Simulation summary

MACE-MPA-0+D3(BJ) (machine-learned potential) run on chalcopyrite silver thioaluminate, Ti substitutional on Al, substituted fraction x = 1/8 finished: substitution energy E_sub = -0.05 eV
MS0 run on Nb2TiVS6O2 in C2/m (remark: doubtful: it includes the strain energy of another functional's geometry) finished: ΔE_f = -1.41 eV/atom
HSE06 run on Sr4Rh2Au2CN in I4/mmm finished: polycrystalline longitudinal sound velocity = 3.984 km s⁻¹, aggregate shear-wave velocity V_S = 2.198 km s⁻¹, θ_D from elastic constants = 258.3 K
LDA run on BiIn2SbTe6, neutral In on the Te site (site 4 of 6) in a sheet, 20-site supercell, all Δμ = 0 relative to the elemental phases (remark: doubtful: it includes the strain energy of another functional's geometry) finished: defect formation enthalpy ΔH_f = 1.56 eV
PBEsol run on BaCa2Mg9 in C2/m, No. 12, Cd substitutional on Mg (site 2 of 3), substituted fraction x = 1/27 finished: substitution energy E_sub = -0.40 eV
LDA run on (11-20) MAX-phase V2GaC surface, film 7.3 angstroms in thickness finished: density of states within about 0.2 eV of the Fermi energy = 0.708 states/eV per atom
r2SCAN run on (010) PtNiCu3 surface in Imm2, No. 44, film 3.5 angstroms in thickness finished: surface energy per unit area = 1.89 J m⁻²
r2SCAN run on (110) Ti3Cu surface in P4/mmm, No. 123, film 6.1 angstroms in thickness finished: E_vac − E_F = 3.96 eV
r2SCAN run on L12 Fe3Ga, Hg substitutional on Ga, 12.5% Hg doping finished: density of states within about 0.4 eV of the Fermi energy = 0.517 states/eV per atom, electron spin polarization in an energy window around E_F = -49.10 %, total magnetic moment per cell = 59.34 μB, largest local spin magnetic moment μ_spin = 2.669 μB
r2SCAN+SOC run on LaPdAgSn2 in P4/nmm, (100) surface, 6.8 Å film finished: density of states within about 0.2 eV of the Fermi energy = 0.734 states/eV per atom
HSE06 run on Pd5Sn, (110) film, film thickness ~9 Å, {111}-oriented with respect to the parent cubic axes, Pt in place of the outermost Pd finished: E_vac − E_F = 5.38 eV
r2SCAN+D3(BJ)+SOC run on (001) SrPtGe surface in P213, No. 198, film 6.6 angstroms in thickness finished: calculated electronic band gap = 0.00 eV